Simulation summary

We ran HISS on a neutral La_Na center (site 1 of 2) in rhombohedral Cl6KLaNa2 (space group R3) (30-atom supercell) and found that its calculated largest spacing between adjacent energy levels near the Fermi level is 5.939 eV and its calculated E_LUMO − E_HOMO is 0.999 eV.
When a neutral Ge vacancy in YLuGe2O7 (space group C2) (33-atom cell) is calculated with DD-RSH-CAM (remark: doubtful), the calculated largest spacing between adjacent energy levels near the Fermi level is 4.665 eV.
We ran PBE0-1/3 on a neutral Va_Pd center in monoclinic Cl2PdSe6 (space group P21/c) (36-atom supercell) and found that its calculated largest spacing between adjacent energy levels near the Fermi level is 2.081 eV and its calculated E_LUMO − E_HOMO is 0.281 eV.
We ran HSE06+D3(BJ) on a Sc_Ti center in rhombohedral O6Se2Ti (space group R3) (sublattice concentration 1/4) and found that its calculated largest spacing between adjacent energy levels near the Fermi level is 3.518 eV and its calculated E_LUMO − E_HOMO is 0.000 eV.